Simulation summary

With transition-state theory on RPBE//r2SCAN+rVV10, we obtain for the reaction O-Hf(OMe)3* + H2O → O-Hf(OH)(OMe)2* + MeOH (co-reactant's ligand exchange; following O-H* + Hf(OMe)4 → O-Hf(OMe)3* + MeOH; the grafted Hf is bonded to one O and one OH of the surface) on hydroxylated α-cristobalite SiO2(101) with 4.9 single silanols per nm² (surface cell area 1.63 nm²) (remark: r2SCAN+rVV10 missed its lab check on barriers; the products lie above the transition state) a log10(k/s⁻¹) from the adsorbed state at 100 °C of 8.3, a log10(k/s⁻¹) from the adsorbed state at 200 °C of 9.2, a log10(k/s⁻¹) from the adsorbed state at 300 °C of 9.7 and a log10(k/s⁻¹) from the adsorbed state at 400 °C of 10.1.
With transition-state theory on RPBE//r2SCAN+rVV10, we obtain for the reaction H* + H* → H2(g) (recombinative desorption) at neighbouring atoms of two dimers in one row (Ge-H and Ge-H) on H-covered Si(001)-2×1, with its top two layers of Ge (surface cell area 2.36 nm²) (remark: r2SCAN+rVV10 missed its lab check on barriers) a log10 of the rate coefficient for crossing the barrier, in s⁻¹, at 400 °C of 4.4, a log10 of the rate coefficient for crossing the barrier, in s⁻¹, at 600 °C of 6.7, a log10 of the rate coefficient for crossing the barrier, in s⁻¹, at 800 °C of 8.2 and a log10 of the rate coefficient for crossing the barrier, in s⁻¹, at 1000 °C of 9.2.
With transition-state theory on rev-vdW-DF2//r2SCAN+rVV10, we obtain for the reaction Si2H6(g) → SiH3* + SiH3* (dissociative adsorption; SiH3 goes to the Si adatom and SiH3 to the Si rest atom) at an adatom and the nearest rest atom (bare Si and bare Si) on bare Si(111)-(2×2) surface with adatoms (surface cell area 1.54 nm²) (remark: r2SCAN+rVV10 missed its lab check on barriers) a log10(k/s⁻¹) from the adsorbed state at 800 °C of 9.0 and a log10(k/s⁻¹) from the adsorbed state at 1000 °C of 9.4.
Calculations on the reaction N-H* + GaEt3 → N-GaEt2* + C2H6 (first ligand exchange) on β-Si3N4(0001) with 6.0 NH2 and 6.0 NH per nm² (1.50 nm² cell) with transition-state theory on HSE06-D3(BJ)//r2SCAN+rVV10 (remark: r2SCAN+rVV10 missed its lab check on barriers) yield a log10(k/s⁻¹) from the adsorbed state at 100 °C of -4.5, a log10(k/s⁻¹) from the adsorbed state at 200 °C of -0.9, a log10(k/s⁻¹) from the adsorbed state at 300 °C of 1.5 and a log10(k/s⁻¹) from the adsorbed state at 400 °C of 3.2.